First-principles data

When the (110) surface of CoGe2 (Fm-3m) (no spin) is calculated with r2SCAN, the surface energy γ is 1.20 J/m².
We ran r2SCAN on a (011)-oriented orthorhombic Sr₂Pd₂Pt surface (#71) and found that its surface energy γ is 0.87 J/m².